First-principles data

Formula	System	Functional	Remark	⁶⁷Zn quadrupolar coupling constant C_Q [MHz]
amorphous InGaZnO4 quenched at 270 K/ps	Zn atom (bonded to 4 O; 3.58 Å from the defect) at interstitial H (charge -1; as H on metal; nearest metals Zn at 1.6 Å, In at 2.1 Å, Ga at 2.3 Å, Ga at 2.9 Å and Ga at 3.0 Å)	HSE06 on r2SCAN geometries	such values missed their lab check; a learned potential made the glass; usually not the lowest form at this charge	19.4